We ran r2SCAN+rVV10 on YbB4 (P4/mbm) and found that its density is 7.19 g/cm³, its energy above competing phases is -82 meV/atom, its cohesive energy is 6.09 eV/atom and its states at Fermi level is 0.47 per eV per atom. Experimentally, it has a density of 7.31 g/cm³ (tetragonal). When tetragonal Ti-Au compound TiAu4 (I4/m, tetragonal) is calculated with DFT-r2SCAN, the density is 16.32 g/cm³, the energy above competing phases is -11 meV/atom, the cohesive energy is 3.95 eV/atom and the states at Fermi level is 0.37 per eV per atom. We ran DFT-r2SCAN on monoclinic Na4Ti5O12 (sodium titanium oxide) (Cm, monoclinic) and found that its density is 3.59 g/cm³, its energy above competing phases is 48 meV/atom and its cohesive energy is 5.88 eV/atom. We ran r2SCAN+rVV10 on Ag2SiF6 (C2/m) and found that its density is 5.36 g/cm³, its energy above competing phases is 6 meV/atom and its cohesive energy is 4.32 eV/atom.